First-principles data

HSE06 ΔSCF on r2SCAN+rVV10 geometries predicts that a surface Hf atom (bonded to 6 O, and to O of the adsorbate; 1.9 Å below the adsorbate-free surface's top heavy atom; one of 2 alike) beside intact adsorbed tricarbonyl(1,3-cyclohexadiene)ruthenium on monoclinic HfO2(-111) hydroxylated to 2.3 bridged and 2.3 terminal OH groups/nm² (surface concentration Γ = 0.76 nm⁻²) (remark: its lab check passed, but had no case like this; its calibration, in a metal, may not carry over; less sure for a transition metal in a compound) has a core-level Hf 4f7/2 binding energy (from the vacuum level of the adsorbate-free surface, calibrated to one measured line) of 21.54 eV.

r2SCAN+rVV10 gives the etch step *NbCl2 + *Cl → NbCl3(g) (the Nb is an adatom, and takes Cl from the terrace) on Nb(110) with 0.8×10¹⁴ cm⁻² Cl adsorbed on the terrace (periodic surface cell, 1.23 nm² in area) (remark: the saddle may be that of another motion) a Bader charge of the reacting Cl atom at the transition state of -0.74 e.

PBEsol on rescaled r2SCAN geometries gives a freestanding 1.19-nm-diameter nanowire oriented along the [10-10] direction of tungsten carbide in #187 (54-atom W27C27 repeat unit) a density of states at the Fermi level of 0.488 states/(eV atom).

HSE gives a Ge dangling bond (backed by three O) near the interface of GeO2 on Ge(001) (3.6 Å into the amorphous GeO2 from interface 2) (remark: one site in one model; this method missed its lab check) a transition level above valence band of Ge (0/-1) of 0.61 eV, a transition level below conduction band of Ge (0/-1) of 0.06 eV, a transition level above valence band of amorphous GeO2 (0/-1) of 3.89 eV and a transition level below conduction band of amorphous GeO2 (0/-1) of 1.30 eV.